DFT results

orthorhombic WMoRuIr (#47), V_Ir[0] center, cell size N_atoms = 32 by r2SCAN -> density of states within about 0.4 eV of the Fermi energy 0.732 states/eV per atom
Ni3Sn (I4/mmm) by PBEsol -> density of states within about 0.4 eV of the Fermi energy 0.943 states/eV per atom
orthorhombic Pd3S (#63), Sb_Pd center (9-fold site), substituted fraction x = 1/24 by HSE06 -> density of states within about 0.4 eV of the Fermi energy 0.355 states/eV per atom
monoclinic Zr6NbMoC8 (#12) by optB88-vdW -> density of states within about 0.4 eV of the Fermi energy 0.264 states/eV per atom
Ir5Rh3 (Cmmm), neutral Rh vacancy (next to 8 Ir and 4 Rh), 32-atom cell by PBEsol -> density of states within about 0.4 eV of the Fermi energy 1.064 states/eV per atom
tetragonal CuAuO2 (#98), Cd_Au center, substituted fraction x = 1/8 by r2SCAN+SOC -> density of states within about 0.4 eV of the Fermi energy 0.448 states/eV per atom
Sc4GaTe2Se (P2/m), neutral Te interstitial, 32-atom cell by HSEsol (remark: doubtful: a label or description may not fit the structure that was computed) -> density of states within about 0.4 eV of the Fermi energy 0.354 states/eV per atom
Y3AsS2 (Immm), neutral S interstitial, 30-atom cell by PBEsol -> density of states within about 0.4 eV of the Fermi energy 0.316 states/eV per atom
orthorhombic Ti6TaIn5 (#65) by PBEsol -> density of states within about 0.4 eV of the Fermi energy 0.911 states/eV per atom, Voigt–Reuss–Hill shear modulus 39.02 GPa, polycrystalline Young's modulus (Hill) 105.1 GPa, Poisson's ratio (Hill) 0.347
TiMoAlN (P63mc) by HSE06 -> density of states within about 0.4 eV of the Fermi energy 0.448 states/eV per atom
orthorhombic Mg3SiS (#74) by vdW-DF2 -> density of states within about 0.4 eV of the Fermi energy 0.190 states/eV per atom
monoclinic SrZnF5 (#15), La_Sr center, substituted fraction x = 1/4 by r2SCAN (remark: doubtful: the average over energy may be far from the value at the Fermi level itself, and can even change the other way) -> density of states within about 0.4 eV of the Fermi energy 0.489 states/eV per atom
tetragonal BaMg2Ag4 (#139), V_Ba[0] center, cell size N_atoms = 28 by r2SCAN+D3(BJ) -> density of states within about 0.4 eV of the Fermi energy 0.342 states/eV per atom
rhombohedral Zr2Nb3Fe (#166), Ru_Fe center, substituted fraction x = 1/4 by AM05 -> density of states within about 0.4 eV of the Fermi energy 0.950 states/eV per atom
tetragonal YbRu2Ge2 (#139), V_Yb[0] center, cell size N_atoms = 25 by PBEsol -> density of states within about 0.4 eV of the Fermi energy 2.933 states/eV per atom
orthorhombic Y2Au (#62) by AM05 -> density of states within about 0.4 eV of the Fermi energy 0.872 states/eV per atom
hexagonal RhAl3 (#194) by HSE06 -> density of states within about 0.4 eV of the Fermi energy 0.167 states/eV per atom
cubic Hf3VC4 (#221), Vac_Hf[0] center, cell size N_atoms = 32 by HSE06 -> density of states within about 0.4 eV of the Fermi energy 0.132 states/eV per atom
Ni4SnGeS8 (F-43m) by LDA -> density of states within about 0.4 eV of the Fermi energy 0.651 states/eV per atom, Voigt–Reuss–Hill shear modulus 15.34 GPa, polycrystalline Young's modulus (Hill) 43.89 GPa, mixing energy relative to Ni2GeS4 and Ni2SnS4 in the Fd-3m structure 6.509 meV per atom, Poisson's ratio (Hill) 0.430
Y3SeS2 (P-3m1) by WC -> density of states within about 0.4 eV of the Fermi energy 0.485 states/eV per atom
hexagonal Sc10Ga3Sb3 (#189) by rMS-RPBEl -> density of states within about 0.4 eV of the Fermi energy 0.719 states/eV per atom
tetragonal TiAl3 (#139), Sc_Al center (site 2 of 5), Sc doping level: 4.17% by r2SCAN -> density of states within about 0.4 eV of the Fermi energy 0.439 states/eV per atom
NaMo6Se8 (R-3), neutral Mo vacancy, 30-atom cell by PBEsol -> density of states within about 0.4 eV of the Fermi energy 0.496 states/eV per atom
orthorhombic Ag6Cu5Al (#38), V_Ag[0] center (next to 6 Ag and 6 Cu), cell size N_atoms = 36 by r2SCAN -> density of states within about 0.4 eV of the Fermi energy 0.300 states/eV per atom
monoclinic TiMo2S6 (#8), Sb_Mo center (site 2 of 2), substituted fraction x = 1/6 by r2SCAN+D3(BJ) -> density of states within about 0.4 eV of the Fermi energy 0.317 states/eV per atom
tetragonal Pd15AuSn4 (#123), V_Pd[0] center (site 1 of 6), cell size N_atoms = 40 by r2SCAN+SOC -> density of states within about 0.4 eV of the Fermi energy 0.514 states/eV per atom
hexagonal LaPdGa (#187), V_La[0] center, cell size N_atoms = 36 by HSE06 -> density of states within about 0.4 eV of the Fermi energy 0.638 states/eV per atom
tetragonal SrAgCuGe2 (#119), Al_Ge center, Al doping level: 10% by OFR2 -> density of states within about 0.4 eV of the Fermi energy 0.348 states/eV per atom
trigonal HfZrSbAs (#164), V_As[0] center (next to 6 Hf), cell size N_atoms = 32 by r2SCAN+SOC -> density of states within about 0.4 eV of the Fermi energy 0.458 states/eV per atom
monoclinic Ti3VO8 (#10), N_O center (site 4 of 4), substituted fraction x = 1/32 by PBEsol -> density of states within about 0.4 eV of the Fermi energy 0.206 states/eV per atom, spin polarisation near the Fermi level 75.11 %, net spin magnetisation per cell 3 Bohr magnetons, largest on-site spin moment 0.646 Bohr magnetons
Sc6SbSe5 (C2/m), Te substituting for Se (site 1 of 3), 1 in 20 by r2SCAN+SOC -> density of states within about 0.4 eV of the Fermi energy 0.585 states/eV per atom
Au8Ag3Ga2 (Cmmm), neutral Ag vacancy (12-fold site), 26-atom cell by PBEsol -> density of states within about 0.4 eV of the Fermi energy 0.305 states/eV per atom